DFT results

We ran AMSET in r2SCAN with spin-orbit coupling on Cd$_{2}$SnGeP$_{4}$ (I-4) (temperature: 300, carriers: electrons, doping: 19) and found that its mobility of electrons at 300 K by AMSET is 2518 cm²/(V s), its Seebeck coefficient with 10¹⁹ electrons per cm³ at 300 K by AMSET is -76 μV/K and its peak power factor with electrons at 300 K by AMSET is 10.4 μW/(cm K²). We ran AMSET in r2SCAN with spin-orbit coupling on BaCaSi (Pnma) (temperature: 300, carriers: electrons, doping: 19) and found that its mobility of electrons at 300 K by AMSET is 114 cm²/(V s), its Seebeck coefficient with 10¹⁹ electrons per cm³ at 300 K by AMSET is -164 μV/K and its peak power factor with electrons at 300 K by AMSET is 7.4 μW/(cm K²).